Simulation summary

hafnium tetrachloride (HfCl4) (space group P2/c) | HSE06@PBE | theoretical smallest direct gap: 5.488 eV